DFT results

r²SCAN+rVV10 run on Cs₂NbSeBr₅ [I4mm] finished: quadrupole coupling size (Nb) = 72.3 MHz, highest NQR line (Nb) = 12.1 MHz, field gradient Vzz (Se) = -14.9 ×10²¹ V/m², field gradient's asymmetry (Se) = 0.00
r²SCAN+rVV10 run on LiCO2Br [Pmmn] finished: quadrupole coupling size (Br) = 33.2 MHz, highest NQR line (Br) = 17.4 MHz